harmonic transition-state theory on optB88-vdW//rev-vdW-DF2 gives c-[C(C(CH)(CH$_3$))CHCHC(CH$_3$)CHCH]* → c-[C(C(CH)(CH$_3$))CHCHC(CH$_2$)CHCH]* + H* on Ru(10$\bar{1}$1) (remark: the same calculation in rev-vdW-DF2 missed its lab check on barriers) a log10 k$_{fwd}$ (s⁻¹) at 200 °C of 10.7, a log10 k$_{fwd}$ (s⁻¹) at 300 °C of 11.1, a log10 k$_{fwd}$ (s⁻¹) at 400 °C of 11.3 and a log10(k$_{rev}$/s⁻¹) at 300 °C, per site at unit coverages of 6.7.

harmonic transition-state theory on rev-vdW-DF2 predicts that the reaction CHC* + O* → C2* + OH* on Mo(321) (remark: this method missed its lab check on barriers) has a log₁₀(k$_1$/s⁻¹), forward step, per site with θ = 1 for each adsorbed reactant, T = 200 °C of -2.4, a log₁₀(k$_1$/s⁻¹), forward step, per site with θ = 1 for each adsorbed reactant, T = 300 °C of 0.2, a log₁₀(k$_1$/s⁻¹), forward step, per site with θ = 1 for each adsorbed reactant, T = 400 °C of 2.1 and a log10(k$_{rev}$/s⁻¹) at 300 °C, per site at unit coverages of 4.8.

harmonic transition-state theory on rev-vdW-DF2 predicts that the dissociation of adsorbed CCHCHCHCCH$_2$CH$_2$CO into adsorbed CCHCHCHCCHCH$_2$CO and H on Rh(111) (remark: this method missed its lab check on barriers) has a log10 k$_{fwd}$ (s⁻¹) at 200 °C of 7.6, a log10 k$_{fwd}$ (s⁻¹) at 300 °C of 8.6, a log10 k$_{fwd}$ (s⁻¹) at 400 °C of 9.3 and a log10(k$_{rev}$/s⁻¹) at 300 °C, per site at unit coverages of 6.4.